At the DFT (r2SCAN) level, an H atom (no metal; nearest O at 2.59 and 3.43 Å; H at 0.747 Å) at an O vacancy holding two H (charge +1; as H2; the missing O was bonded to 1 Ga and 2 Zn; nearest metals Ga at 1.8 Å, Zn at 2.6 Å, Zn at 2.8 Å, In at 3.1 Å and Ga at 3.7 Å) in a-InGaZnO4 at a low density of 4.75 g/cm³ (remark: not checked against measurements; a learned potential made the glass; the structure isn't a minimum in HSE06; this form is never the stable one in HSE06) shows a ¹H isotropic hyperfine coupling constant of 3.7 MHz, a smallest-magnitude eigenvalue of the ¹H hyperfine matrix of 2.3 MHz, a principal value of A(¹H) with the second-largest magnitude of 2.8 MHz and a ¹H A-tensor principal value (largest by absolute value) of 6.0 MHz.